Computed values

HSE06 ΔSCF on r2SCAN+rVV10 geometries predicts that a C atom (bonded to H, 2 C and Mg; one of 2 alike) of intact adsorbed MgCp2 on clean anatase TiO2(101) surface (θ = 0.86 nm⁻²) (remark: its lab check passed, but had no case like this; partly dissociated, with a bond stretched by over 18%) has a BE(C 1s) relative to E_vac of the surface prior to adsorption (single-line experimental calibration) of 288.86 eV.
r2SCAN predicts that a H–H defect pair (H(i)–H(i)) in β-silicon nitride (total magnetic moment 0 μB for q = +2 and 1 μB for q = +1) (remark: one charge is never the lowest (negative U); the pair isn't bound at some charges; one vibration describes it poorly; such values missed their lab check) has a SHR in charge state +2, from the geometry of charge state +1 of 30, an effective phonon energy ħΩ in charge state +2, along the +2/+1 configuration coordinate of 134 meV and an effective phonon energy ħΩ in charge state +1, along the +2/+1 configuration coordinate of 76 meV.
r2SCAN predicts that a missing O atom with added H near the SiO2/Si(001) interface (model 3) (in the silicon, 0.3 Å away from interface 1) (remark: one site in one model; the same calculation in HSE06 missed its lab check) has an E(+1/-1) − EV, with EV of Si of 0.53 eV.
DD-PBE0 on HSE06 geometries gives C on O's site next to Hf on Zr's site in monoclinic ZrO2 (P21/c) (charge +3, spin 1/2, on the O site with 3 Zr at a mean 2.09 Å, about C1 symmetry, nucleus: Hf with 6 O at 2.03 to 2.30 Å and 1 C at 2.46 Å, part of the defect, 2.46 Å from the atom with the most spin) (remark: the isotropic part lacks core polarization) an isotropic hyperfine coupling constant of ¹⁷⁷Hf of 63.0 MHz and an axial part (A∥ − A_iso)/2 of the ¹⁷⁷Hf hyperfine tensor of 6.66 MHz.
DD-RSH-CAM gives a P-for-O substitution (PO) in zircon (ZrSiO4) (remark: this method missed its lab check) a most positive thermodynamically stable charge state of 7 e and a lowest stable net charge of -1 e.
TASK on r2SCAN+rVV10 geometries gives a ferroelectric o-phase (Pca21) ZrO2 (001) layer between two grounded W (110) contacts (8 cation planes thick, bcc W strained to fit the film, abrupt single-domain model, polarization counted from cubic fluorite, with 1/2 F added for each outermost cation at its top interface) (remark: not checked against measurements) a polarisation-induced change in mean electron barrier Δφn (both interfaces, up state minus down state) of 0.07 eV.
rev-vdW-DF2 on r2SCAN+rVV10 geometries predicts that one Ta atom adsorbed on 2% biaxially tensile-strained free-standing pristine monolayer 1H-WSe2 (remark: not checked against measurements; the top is a crossing of two electronic states; a trap on the path costs more to leave; assumes that the spin changes freely) has an activation energy for penetration of the sheet from the site where it lands of 0.22 eV.
r2SCAN molecular dynamics gives the recoil ejection of H from the surface of slab of Si(100)-(2×1) with each dimer atom capped by one H and HCl subsequently added at an areal density of 3.4 nm⁻² (momentum imparted along the outward normal to H lying 2.10 Å below the uppermost atom and held to the surface by 1 H-Si bond, 1.18 nm² surface cell at 0 K) (remark: this method missed its lab check on differences between elements' cohesive energies; from the kinematics of one elastic head-on hit from behind, so not a sputtering threshold) an E_min for He ions to deliver the threshold recoil of 5.62 eV, an E_min for Ne ions to deliver the threshold recoil of 19.9 eV, an E_min for Ar ions to deliver the threshold recoil of 37.6 eV, an E_min for Kr ions to deliver the threshold recoil of 76.9 eV, an E_min for Xe ions to deliver the threshold recoil of 120 eV and a minimum incident electron energy to transfer the threshold recoil energy of 1.66 keV.
LAK on r2SCAN geometries gives a Ga atom (bonded to 5 O; 3.59 Å from the defect) at interstitial H (charge -1; as H on metal; nearest metals Ga at 1.6 Å, In at 2.3 Å, Ga at 3.0 Å, In at 3.1 Å and Ga at 3.2 Å) in amorphous In-Ga-O with In:Ga = 1:5 (remark: such values missed their lab check; a learned potential made the glass; usually not the lowest form at this charge) a NQCC C_Q for Ga-71 of -12.9 MHz.
LAK ΔSCF on r2SCAN geometries predicts that a Zn atom (neighbours O at 1.96, 1.98 and 2.03 Å; H at 1.73 Å; nearest metal Ga at 2.75 Å; 1.73 Å from the defect) at interstitial H (charge -1; as H on metal; nearest metals Zn at 1.7 Å, In at 2.0 Å, In at 2.8 Å, Zn at 3.1 Å and Ga at 3.4 Å) in amorphous In-Ga-Zn oxide (In:Ga:Zn = 1:1:2) (remark: not checked against measurements; a learned potential made the glass; usually not the lowest form at this charge; without the cell's charged background, about 0.2 eV higher per unit of positive charge) has a ΔBE(Zn 2p) relative to the Zn mean in the defect-free film of -0.12 eV.
PBEsol gives zinc blende AlN with As on 4.17% of the anion sites (stress-free, Al48N46As2 cell) (remark: not checked against measurements) a total energy relative to the wurtzite structure of 51.6 meV per formula unit.
r2SCAN on r2SCAN+rVV10 geometries predicts that the reaction Si-O + HCl → Si-Cl + H-O of one molecule with one Si-O bond in standard-density a-SiO2 network prepared by the bond-switch technique (for the bond with the lowest-energy transition state found) (remark: barely checked against measurements; the glass is a bond-switching model; probably about 0.2 eV too low, to judge by coupled cluster on molecules; the attacked bond doesn't fully break) has an activation energy Ea from the lowest-energy pre-reaction state at the bond of 0.60 eV.